Computed values

- In2N in R-3m: rVV10 formation enthalpy 0.29 eV per atom
- Y₂GaSi₂ in P4/mbm: optPBE-vdW formation enthalpy -0.68 eV per atom